Simulation summary

Formula	Symmetry	System	Functional	Remark	Result
cubic Y2O3	-	Ru interstitial	DFT (r2SCAN)	-	nearest-neighbour distance dNN of Ru (neighbour: O), charge -2 2.02 Å
ferroelectric LiNbO3	R3c	Ru at the Li position	DD-RSH-CAM	this charge state isn't settled	nearest-neighbour distance dNN of Ru (neighbour: O), charge +1 2.08 Å; off-center displacement of Ru (charge state +1) 0.33 Å; nearest-neighbour distance dNN of Ru (neighbour: O), charge -1 2.04 Å; off-center displacement of Ru (charge state -1) 1.57 Å
corundum (Al2O3)	-	Ru interstitial	DD-RSH-CAM	this charge state isn't settled	nearest-neighbour distance dNN of Ru (neighbour: O), charge +5 1.88 Å; nearest-neighbour distance dNN of Ru (neighbour: O), charge +4 1.93 Å; nearest-neighbour distance dNN of Ru (neighbour: O), charge +3 1.97 Å; nearest-neighbour distance dNN of Ru (neighbour: O), charge +2 2.03 Å; nearest-neighbour distance dNN of Ru (neighbour: O), charge +1 2.07 Å; nearest-neighbour distance dNN of Ru (neighbour: O), charge 0 2.19 Å
α-SnO	P4/nmm	interstitial Ru	DD-RSH-CAM	-	nearest-neighbour distance dNN of Ru (neighbour: O), charge +2 2.16 Å; nearest-neighbour distance dNN of Ru (neighbour: O), charge +1 2.17 Å; nearest-neighbour distance dNN of Ru (neighbour: O), charge 0 2.27 Å
hexagonal La2O3	P-3m1	Ru at the La position	DFT (r2SCAN)	-	nearest-neighbour distance dNN of Ru (neighbour: O), charge 0 1.94 Å; off-center displacement of Ru (charge state 0) 0.96 Å; nearest-neighbour distance dNN of Ru (neighbour: O), charge -1 1.95 Å; off-center displacement of Ru (charge state -1) 1.07 Å; nearest-neighbour distance dNN of Ru (neighbour: O), charge -2 2.03 Å; off-center displacement of Ru (charge state -2) 1.19 Å
cuprite (Cu2O)	-	Ru interstitial	DD-RSH-CAM	the guest may have taken a host atom's site; this charge state isn't settled	nearest-neighbour distance dNN of Ru (neighbour: O), charge +1 1.93 Å; nearest-neighbour distance dNN of Ru (neighbour: O), charge 0 1.96 Å
paratellurite (TeO2)	-	Ru interstitial	DFT (r2SCAN)	this charge state isn't settled	nearest-neighbour distance dNN of Ru (neighbour: O), charge -2 1.95 Å
rutile TiO2	-	Ru interstitial	DFT (r2SCAN)	-	nearest-neighbour distance dNN of Ru (neighbour: O), charge +6 1.81 Å; nearest-neighbour distance dNN of Ru (neighbour: O), charge +5 1.88 Å; nearest-neighbour distance dNN of Ru (neighbour: O), charge +4 1.95 Å; nearest-neighbour distance dNN of Ru (neighbour: O), charge +3 2.00 Å; nearest-neighbour distance dNN of Ru (neighbour: O), charge +2 2.00 Å; nearest-neighbour distance dNN of Ru (neighbour: O), charge +1 2.00 Å
tetragonal BaTiO3	P4mm	Ru on Ba's site	DFT (r2SCAN)	the perfect host is probably unstable at 0 K	nearest-neighbour distance dNN of Ru (neighbour: O), charge -2 2.09 Å; off-center displacement of Ru (charge state -2) 1.69 Å
m-HfO2	-	Ru at the Hf position	hybrid DFT (HSE06)	-	nearest-neighbour distance dNN of Ru (neighbour: O), charge +2 1.86 Å; off-center displacement of Ru (charge state +2) 0.03 Å; nearest-neighbour distance dNN of Ru (neighbour: O), charge +1 1.86 Å; off-center displacement of Ru (charge state +1) 0.24 Å; nearest-neighbour distance dNN of Ru (neighbour: O), charge 0 1.93 Å; off-center displacement of Ru (charge state 0) 0.22 Å